DFT results

PBEsol+SOC gives UOTe (P4/nmm) a magnetic moment per atom of 0.5 μ_B/atom.